Calculations on the 6-cation-layer rutile (P42/mnm) TiO2(101) slab in vacuum (2×1 cell, with 1 × (O replaced by 2 Cl) on each face per 50 Å² cell) with LDA on r2SCAN+rVV10 geometries (remark: not checked against measurements) yield a surface energy per unit area (mean of both faces, relative to the crystal and free HCl and H2O at 0 K) of 0.9 J m-2, a reaction energy relative to the bare film per O replaced by 2 Cl, consuming HCl and releasing H2O (negative if favorable) of -1.600 eV and an absolute vacuum-level difference between the two surfaces of 0.02 eV.